Simulation summary

Compound & Case & Functional & E$_{ads}$ per adsorbate at 0.8 nm⁻² (average, negative = bound) [eV] & E$_{ads}$ per adsorbate at 3.1 nm⁻² (average, negative = bound) [eV] & E$_{ads}$ per adsorbate at 4.7 nm⁻² (average, negative = bound) [eV] \\
\hline
NH$_3$ on Pt(111) & 1.29 nm² cell & RPBE//rev-vdW-DF2 & -0.62 & -0.35 & -0.14 \\